Computed values

amorphous InGaZnO4 with a low mass density of 5.53 g cm⁻³, In atom (neighbours O at 2.02, 2.05, 2.13, 2.14 and 2.62 Å; nearest metal Zn at 3.08 Å; 2.41 Å from the defect) at an O vacancy (charge +2; the missing O was bonded to 3 In and 1 Zn; nearest metals In at 2.2 Å, In at 2.4 Å, In at 2.8 Å, In at 3.3 Å and Zn at 3.5 Å) by r2SCAN (remark: not checked against measurements; a learned potential made the glass; includes a lasting rearrangement of the glass; without the cell's charged background, about 0.2 eV higher per unit of positive charge; with the core hole its sign may differ) => In 1s binding energy shift in the initial-state approximation, relative to the In mean in the pristine film 0.18 eV, initial-state In 1s core-level binding energy shift relative to the same atom in the defect-free structure 0.55 eV